Computed values

LiHgBi in F-43m
functional: phonons alone in PBEsol, at 300 K
mean free path of electrons at 300 K: 22.7 nm

Ba$_2$K$_3$Sb$_3$ in #121
functional: r2SCAN+rVV10
net magnetic moment: 0.00 μB/atom